DFT results

CdP2O6 [C2/c] | r2SCAN meta-GGA | E_form: -2.2 eV per atom
Rb2K2In2O3 [P-1] | optB86b-vdW | E_form: -1.2 eV per atom
ScIr2B2 [Fddd] | r2SCAN meta-GGA | E_form: -0.7 eV per atom
PoOBr2 [Cmcm] | r²SCAN+rVV10 | E_form: -0.7 eV per atom
TmScBC2 [I4mm] | r2SCAN meta-GGA | E_form: -0.7 eV per atom
Lu3CSb [Pm-3m] | r2SCAN meta-GGA | E_form: -0.7 eV per atom
Pa2Sb [I4/mmm] | r2SCAN meta-GGA | E_form: -0.4 eV per atom
ScIrBi [I4mm] | r²SCAN+rVV10 | E_form: -0.7 eV per atom
ArHgAs4O6 [P6/mmm] | vdW-DF3-opt2 | E_form: -0.9 eV per atom
monoclinic ZnMoO4 | r2SCAN meta-GGA | E_form: -2.0 eV per atom; vs experimental value: ZnMoO4 (P-1): formation enthalpy -1139.7 kJ/mol
Pd2In3Sn [C2221] | r2SCAN meta-GGA | E_form: -0.4 eV per atom
TlBi2O2Cl5 [C2/m] | HSE06+D3 | E_form: -1.1 eV per atom
SrZnCl4 [I41/a] | r2SCAN meta-GGA | E_form: -2.1 eV per atom
Li2TlCl3 [Immm] | r²SCAN+rVV10 | E_form: -1.8 eV per atom
YAgSn [P63mc] | r2SCAN meta-GGA | E_form: -0.7 eV per atom
Pb7PtI16 [P-1], without spin polarization | rev-vdW-DF2 | E_form: -0.5 eV per atom